Calculated properties

crystal & symmetry & method & minimum optical phonon frequency ω_min at the Γ point (imaginary modes negative) [cm-1] \\
\hline
Mg3Se2Te & Cc, monoclinic & DFT-PBEsol & 44.11 \\